Computed values

r2SCAN predicts that YPtZn (Pnma) has a DOS at E<sub>F</sub> of 0.48 per eV per atom.
r2SCAN predicts that Y<sub>3</sub>RuAl<sub>3</sub>Sn<sub>2</sub> (P-62m) has a DOS at E<sub>F</sub> of 0.29 per eV per atom.
r2SCAN predicts that ZrMoSi (Pnma) has a DOS at E<sub>F</sub> of 0.42 per eV per atom.
r2SCAN gives CuCrTiS<sub>4</sub> (Ima2) a DOS at E<sub>F</sub> of 0.028 per eV per atom.
r2SCAN gives Mg2Hf3Ag2 (Cmmm) a DOS at E<sub>F</sub> of 0.70 per eV per atom.
r2SCAN predicts that Ca<sub>7</sub>Pd<sub>2</sub>Ag<sub>2</sub> (Imm2) has a DOS at E<sub>F</sub> of 0.48 per eV per atom.
r2SCAN gives Pa<sub>4</sub>PuO<sub>10</sub> (R-3m) a DOS at E<sub>F</sub> of 0.43 per eV per atom.
r2SCAN predicts that Y4Rh3Au (P4/mmm) has a DOS at E<sub>F</sub> of 0.59 per eV per atom.
r2SCAN gives BaPt (Cmcm) a DOS at E<sub>F</sub> of 0.084 per eV per atom.
r2SCAN predicts that Mg<sub>3</sub>RuIr<sub>2</sub>Sn<sub>3</sub> (P-62m) has a DOS at E<sub>F</sub> of 0.48 per eV per atom.
r2SCAN predicts that Heusler Ni<sub>2</sub>FeGa has a DOS at E<sub>F</sub> of 0.92 per eV per atom.
r2SCAN gives CrFe<sub>2</sub>Rh<sub>3</sub> (Cmmm) a DOS at E<sub>F</sub> of 0.74 per eV per atom.